{"formula": "hexagonal ditungsten trinitride", "sg": "P63/mmc, #194", "xc": "HSE06+D3(BJ)", "calculated E_gap [eV]": 0.00}